{"formula": "orthorhombic LuAlO3", "case": "hole carriers", "xc": "HSE06 with spin–orbit coupling", "maximum PF/τ at room temperature [×10¹⁰ W/(m K² s)]": 9.5, "maximum PF/τ at 600 K [×10¹⁰ W/(m K² s)]": 22, "maximum PF/τ at 900 K [×10¹⁰ W/(m K² s)]": 27}
{"formula": "RbHgScTe3", "sg": "Cmcm", "xc": "r2SCAN+rVV10", "unsigned quadrupole coupling constant (QCC) of Hg [MHz]": 110, "highest Hg NQR frequency [MHz]": 61.2}
{"formula": "intermetallic Ca2Au6Sn", "sg": "P-3m1", "case": "197Au Mössbauer effect", "xc": "DFT-r2SCAN", "Au quadrupole splitting [mm/s]": -0.98, "EFG Vzz (Au) [×10²¹ V/m²]": -9.27, "quadrupole asymmetry parameter for gold": 0.10}
{"formula": "La3CoGa2", "sg": "C2/c", "xc": "DFT-r2SCAN", "number of 5d electrons per lanthanum atom in filled states": 2.2, "centroid of the occupied La 5d PDOS (EF = 0) [eV]": -1.65, "number of 4f electrons per lanthanum atom in filled states": 0.2, "centroid of the occupied La 4f PDOS (EF = 0) [eV]": -1.31, "number of 3d electrons per cobalt atom in filled states": 7.9, "centroid of the occupied Co 3d PDOS (EF = 0) [eV]": -1.69}
{"formula": "intermetallic FePd3", "sg": "R-3m", "xc": "r2SCAN with spin–orbit coupling", "MCA constant [MJ/m³]": 0.12, "MCA energy [meV per magnetic atom]": 0.043}
{"formula": "FeNiPd4", "sg": "Cmmm", "xc": "r2SCAN with spin–orbit coupling", "MCA constant [MJ/m³]": 0.0097, "MCA energy [meV per magnetic atom]": 0.0025}
{"formula": "ScPd14Au", "sg": "P4/mmm", "xc": "DFT-r2SCAN", "unsigned quadrupole coupling constant (QCC) of Au [MHz]": 32.1, "highest Au NQR frequency [MHz]": 16.1}
{"formula": "AuAsSe", "sg": "Pca21", "xc": "r2SCAN+rVV10", "EFG Vzz (Au) [×10²¹ V/m²]": 24.3, "quadrupole asymmetry parameter for gold": 0.21, "unsigned quadrupole coupling constant (QCC) of Au [MHz]": 321, "highest Au NQR frequency [MHz]": 162}